Calculated properties

formula; symmetry; theory; result
orthorhombic Ba3Au3Zn2; Cmcm; r2SCAN; "modulus of rigidity 11 GPa; Young's modulus 30 GPa"
GeSbTe3; R-3; HSE06; calculated band gap 0.54 eV
Mg3HgSe4; P-43m; r2SCAN; "mean surface energy of the equilibrium morphology 0.45 J/m²; flatness of the Wulff polyhedron 1; degree of elongation of the equilibrium particle shape 1; sphericity of the Wulff shape 0.93; energy of formation for a particle 5 nanometres in size -1.059 eV/atom"
monoclinic CuGeSiP3; Cm; HSE06; "calculated direct band gap 0.42 eV; D_calc 3.83 g/cm³; formation energy ΔEcp relative to the most competing phases 8 meV/atom"